Within r2SCAN+rVV10, Na2S in P63mc (remark: without LO-TO splitting) is found to have an ω$_{max}$(Γ) of 256 cm^-1.
Within r2SCAN meta-GGA, TlSbO$_3$ in Fd$\bar{3}$m is found to have an ε$_{inf}$ of 5.99.
Within r2SCAN meta-GGA, Ga$_3$Ca in Pm$\bar{3}$m is found to have a net magnetic moment μ of 0.0 μB per atom.
GdHS$_2$ in P2$_1$/m was studied in r2SCAN meta-GGA, where its maximum atomic magnetic moment μ$_{max}$ equals 6.97 μ_B, its magnetization equals 0.00 T and its energy by which FM order is favored over the best competing order equals -2 meV per magnetic atom.
GaTlLi$_2$S$_4$ in I$\bar{4}$ was studied in r2SCAN meta-GGA, where its ρ$_{calc}$ equals 3.96 g/cm3, its energy relative to competing phases equals 0 meV per atom and its cohesive energy per atom equals 3.46 eV per atom.
Within r2SCAN meta-GGA, Bi$_2$ClF in C2/m is found to have a highest pure quadrupole resonance frequency of bismuth-209 of 293.2 MHz.
Au$_2$Ag$_2$Ba$_3$Li$_2$ in I4/mmm (wavelength: 530, thickness: 10) was studied in PBE, from the optical spectrum, where its free-carrier plasma energy equals 3.56 eV.
Heusler AlMnIr$_2$ was studied in r2SCAN meta-GGA, where its net magnetic moment μ equals 0.0 μB per atom.
MgYCCl in P$\bar{3}$m1 was studied in HSE06+D3, where its calculated E$_g$ equals 2.7 eV.
WS2 in Pnnm was studied in r2SCAN+rVV10, where its ΔE$_f$ equals -0.5 eV per atom. As measured, WS2 (C7, P63/mmc) has a formation enthalpy of -259.4 kJ/mol (298.15 K).
Within DFT (PBEsol), CuBaSi in P$\bar{6}$m2 is found to have a net magnetic moment μ of 0.0 μB per atom.
Hg$_2$Na in P6/mmm was studied in r2SCAN meta-GGA, where its net magnetic moment μ equals 0.0 μB per atom.
BeNb$_2$Ge$_2$ in P4/mbm was studied in r2SCAN meta-GGA, where its net magnetic moment μ equals 0.0 μB per atom.
Ru$_3$Ti$_2$Hf in P4/mmm was studied in phonons alone in r2SCAN, at 300 K, where its electron mean free path λ at 300 K (r2SCAN) equals 36.5 nm.
Within r2SCAN meta-GGA, LiReO4 in P-421m is found to have a max(⟨m$_e$*⟩, ⟨m$_h$*⟩) of 3.99 m0 and a mean effective mass ratio max(m$_e$*, m$_h$*)/min(m$_e$*, m$_h$*) of 1.74.
Cd$_3$Na$_2$O$_4$ in Cm was studied in a calculation of effective masses (r2SCAN on HSE06's structure, without spin-orbit coupling), where its average hole effective mass equals 1.77 m0, its m*$_{DOS}$,e equals 0.21 m0, its minimum directional electron effective mass equals 0.19 m0, its heaviest principal electron mass equals 0.28 m0, its splitting between the lowest and next conduction bands at the conduction band minimum equals 3.96 eV and its DOS effective mass m$_d$* for holes equals 4.25 m0.
Sr2PdO3 in Immm was studied in r2SCAN meta-GGA, where its m$_e$* equals 0.51 m0.
Ta$_2$NaRbO$_6$ in Pmm2 was studied in HSE06 hybrid DFT, where its calculated E$_g$ equals 3.7 eV.
Within DFT (PBE), CuBa$_2$N$_2$ in I4/mmm is found to have a ΔE$_f$ of -0.3 eV per atom.
high-temperature lanthanum orthoborate was studied in r2SCAN meta-GGA (remark: without LO-TO splitting), where its ω$_{max}$(Γ) equals 1273 cm^-1.
Within r2SCAN, for the best-conducting or the mean polarisation, Ga$_8$Ca$_3$ in Immm is found to have an energy of the first plasmon for the polarisation of highest conductivity or averaged over polarisations of 13.30 eV.
Within r2SCAN+U, UAgLi$_2$O$_4$ in I4/mmm is found to have a net magnetic moment μ of 0.0 μB per atom.
Within HSE06 hybrid DFT, WGaCs$_3$O$_6$ in P1 is found to have a calculated lowest direct bandgap of 4.99 eV.
Within the static χ⁽²⁾, static, by perturbation theory, Tl$_2$TeCl$_6$ in Fm$\bar{3}$m is found to have a maximum static SHG coefficient for parallel polarizations of 0.00 pm/V and a powder-averaged static SHG coefficient of 0.00 pm/V.